Simulation summary

* Ca3YPt4 (space group I4/mmm), point defect Ca(Y)^0, 32-atom cell, chemical potentials of the pure elements: DFT-PBEsol (remark: doubtful) formation energy 0.95 eV
* In3GaAl2Sb6 (space group P2), neutral Sb vacancy (next to 1 Al, 1 Ga and 2 In), 24-atom cell, from the pure elements: PET-OMAD-S (machine-learned potential) formation energy 2.26 eV
* fcc zirconium, point defect B(i)^0, 27-atom cell, chemical potentials of the pure elements: r2SCAN+SOC (remark: doubtful: it includes the strain energy of another functional's geometry) formation energy -0.76 eV
* Zr2TiVS8 (space group P-3m1), neutral H interstitial, 36-atom cell, from the pure elements: DFT-r2SCAN (remark: doubtful: it includes the strain energy of another functional's geometry) formation energy 1.35 eV
* Ca4PAsBr2 (space group P2/m), point defect He(i)^0, 32-atom cell, chemical potentials of the pure elements: DFT-HSE06 (remark: doubtful: it includes the strain energy of another functional's geometry) formation energy 0.64 eV
* Nb4InSiC2 (space group P-6m2), neutral In vacancy, 32-atom cell, from the pure elements: r2SCAN+SOC (remark: doubtful: it includes the strain energy of another functional's geometry) formation energy 2.38 eV
* Ga3Al3PAs5 (space group Pm), point defect Al(i)^0, 24-atom cell, chemical potentials of the pure elements: DFT (LDA) (remark: doubtful: it includes the strain energy of another functional's geometry) formation energy 2.15 eV
* RuPt2Ni2Al5 (space group P4mm), point defect V(Pt)^0 (next to 8 Al, 1 Ni, 4 Pt and 1 Ru), 40-atom cell, chemical potentials of the pure elements: DFT-r2SCAN formation energy 1.92 eV
* La2PoH4 (space group R-3m), point defect Cu(i)^0, 49-atom cell, chemical potentials of the pure elements: r2SCAN+rVV10 formation energy 1.52 eV
* RuCoAl (space group F-43m), neutral Co vacancy, 24-atom cell, from the pure elements: DFT-r2SCAN formation energy 1.67 eV
* PTO (space group P21/m), point defect V(Pb)^0, 30-atom cell, chemical potentials of the pure elements: DFT-HSE06 formation energy 4.21 eV
* MgZn2O3 (space group Amm2), point defect Mg(Zn)^0 (site 4 of 4), 24-atom cell, chemical potentials of the pure elements: rVV10 formation energy -2.73 eV
* HfTaSe3Te (space group P3m1), point defect V(Se)^0 (site 1 of 3), 24-atom cell, chemical potentials of the pure elements: BEEF-vdW (remark: doubtful: it includes the strain energy of another functional's geometry) formation energy 3.56 eV
* SrHf3As4 (space group P63/mmc), neutral As vacancy (next to 3 Hf and 3 Sr), 48-atom cell, from the pure elements: DFT-PBEsol formation energy 2.90 eV
* YCoGe (space group P4/nmm), point defect V(Ge)^0, 24-atom cell, chemical potentials of the pure elements: r2SCAN+rVV10 formation energy 3.54 eV
* Zr5C3N2 (space group R-3m), neutral Zr vacancy (site 2 of 3), 40-atom cell, from the pure elements: PET-MAD-S 1.6 (machine-learned potential) formation energy 6.12 eV
* Pt5Sn (space group Cmmm), point defect V(Pt)^0 (site 2 of 3), Sn-rich limit, 36-atom supercell: DFT-HSE06 (remark: doubtful: it includes the strain energy of another functional's geometry) formation energy 0.59 eV
* Sn3Si3N8 (space group C2), neutral Sn vacancy (site 2 of 2), 28-atom cell, from the pure elements: DFT-PBEsol formation energy 7.85 eV
* Nb5Pt3O (space group P63/mcm), point defect V(O)^0, 36-atom cell, chemical potentials of the pure elements: DFT-PBEsol (remark: doubtful) formation energy 4.37 eV
* W3MoGe2Si6 (space group Pm), point defect V(Si)^0 (next to 2 Ge, 3 Si and 5 W), 24-atom cell, chemical potentials of the pure elements: DFT-r2SCAN formation energy 2.45 eV
* C14 Be2W, point defect H(i)^0, Be-rich limit, 36-atom supercell: PET-OMAD-S (machine-learned potential) formation energy 0.52 eV
* BaSrMg4 (space group F-43m), point defect V(Sr)^0, 24-atom cell, chemical potentials of the pure elements: DFT-HSE06 (remark: doubtful: it includes the strain energy of another functional's geometry) formation energy 1.56 eV
* Sn5Ge11 (space group P-4m2), point defect V(Sn)^0 (site 2 of 3), Sn-rich limit, 32-atom supercell: DFT-PBEsol formation energy 2.21 eV
* AgBrCl, point defect V(Br)^0 in a sheet, 36-atom cell, chemical potentials of the pure elements: DFT-PBEsol formation energy 0.75 eV
* Pd8Zn2P (space group P4/mmm), point defect Pd(Zn)^0, 44-atom cell, chemical potentials of the pure elements: r2SCAN+D3(BJ)-ATM formation energy 1.04 eV
* H8CdCuO4Cl4 (space group P-1), point defect V(O)^0 (3-fold site), 36-atom cell, chemical potentials of the pure elements: MACE-MPA-0 (machine-learned potential) formation energy 3.99 eV
* Ti4Fe5Al (space group P4/mmm), point defect V(Fe)^0 (next to 6 Fe and 8 Ti), 40-atom cell, chemical potentials of the pure elements: DFT-r2SCAN formation energy 2.08 eV
* InGa4PSb4 (space group R3m), point defect In(Sb)^0 (site 2 of 4), 30-atom cell, chemical potentials of the pure elements: DFT-HSE06 (remark: doubtful: it includes the strain energy of another functional's geometry) formation energy 1.82 eV
* Sr3Zn11 (space group C2/m), neutral Zn vacancy (site 3 of 4), 28-atom cell, Sr-rich: SevenNet-0 (machine-learned potential) formation energy 0.28 eV
* Ga6NP3As2 (space group Pm), point defect P(i)^0, 24-atom cell, chemical potentials of the pure elements: DFT (LDA) (remark: doubtful: it includes the strain energy of another functional's geometry) formation energy 0.98 eV
* LaYGa2Al2 (space group P-3m1), point defect V(Al)^0, 24-atom cell, chemical potentials of the pure elements: OFR2 (remark: doubtful: it includes the strain energy of another functional's geometry) formation energy 1.82 eV
* ZrNbN2 (space group P63mc), point defect H(i)^0, 32-atom cell, chemical potentials of the pure elements: vdW-DF2 (remark: doubtful) formation energy 1.12 eV